Calculated properties

At the r2SCAN level, Ir (space group No. 225) (shear plane (111), shear direction [-1-12], remaining stresses zero) (remark: past the first instability in r2SCAN) shows a d_min(Ir–Ir) at peak stress (neighbor pairs of the unstrained lattice) of 2.57 Å and a length of the longest original Ir–Ir bond at the stress maximum of 2.92 Å.
At the scalar-relativistic LDA level, the isolated neutral K–Ti diatomic system (lowest-energy state found, with respect to the isolated atoms) (remark: not checked against measurements) shows an interatomic potential at 0.5 Å of 877.6 eV, an interatomic potential at 0.6 Å of 524.1 eV, an interatomic potential at 0.7 Å of 318.5 eV, an interatomic potential at 0.8 Å of 190.6 eV, an interatomic potential at 0.9 Å of 118.8 eV and an interatomic potential at 1 Å of 79.15 eV.